Formula & Case & Method & Remark & Result \\
\hline
rhombohedral YOF & zirconium diffusing interstitially, 4+ charge state & DFT (r2SCAN) & In r2SCAN the search met a form with two or more host atoms on other elements' sites, 3.4 eV under the path's top; The lowest form's or the saddle's largest moves, in the smaller cell and then in HSE06, add up to over 0.8 Å, so HSE06's value is less sure & Em in the (0 0 1) plane 3.56 eV; upper limit on E_mig for 3D diffusion 4.89 eV \\
CdTe & Mo migration by the interstitial mechanism, zinc-blende, charge +1, unpaired electrons: 5 & DFT (r2SCAN) & this method missed its lab check & 3D migration barrier 0.23 eV \\
wurtzite AlN & migration of the Mg_{Al}–Vac_{Al} pair, 4- charge state & RPA+ on r2SCAN's orbitals & The guest and the vacancy have formal charges of one sign, so they may repel, and be kept together only by the definition; this method missed its lab check & Em in the (0 0 1) plane 2.34 eV \\
zinc blende InP & sodium diffusing interstitially, 1+ charge state & hybrid DFT (HSE06) & - & 3D migration barrier 0.91 eV \\
zinc blende ZnTe & migration of the Cl_{Te}–Vac_{Te} pair, 1+ charge state & RPA+ on HSE06's orbitals & this method missed its lab check & 3D migration barrier 2.09 eV \\
α-quartz GeO2 & argon diffusing interstitially, neutral charge state & DFT (r2SCAN) & - & migration barrier height along [0 0 1] 0.23 eV; upper limit on E_mig for 3D diffusion 1.00 eV \\
wurtzite ZnO & vanadium diffusing interstitially, 3+ charge state, unpaired electrons: 2 & RPA+ on r2SCAN's orbitals & In r2SCAN a form with the displaced host atom further from the guest, or the host further rearranged, lies up to 0.3 eV below the lowest compact form; this method missed its lab check & 3D migration barrier 1.29 eV \\
rutile TiO2 & bromine diffusing interstitially, 1+ charge state & hybrid DFT (HSE06) & - & 3D migration barrier 1.00 eV \\
BAs & Fe migration by the interstitial mechanism, zinc-blende, charge 0, unpaired electrons: 2 & DFT (r2SCAN) & this method missed its lab check & 3D migration barrier 2.07 eV \\
zinc blende GaSb & aluminum diffusing interstitially, 1+ charge state & hybrid DFT (HSE06) & - & 3D migration barrier 1.79 eV \\
zinc blende GaP & aluminum diffusing interstitially, 1+ charge state & DFT (r2SCAN) & - & 3D migration barrier 1.33 eV \\
corundum Al2O3 & germanium diffusing interstitially, neutral charge state & hybrid DFT (HSE06) & - & Em in the (0 0 1) plane 1.92 eV \\